GaP [P-6m2, No. 187] was studied in PBE, where its incompressibility equals 69 GPa. Experiment gives GaP (cubic, F-43m) a bulk modulus of 89 GPa.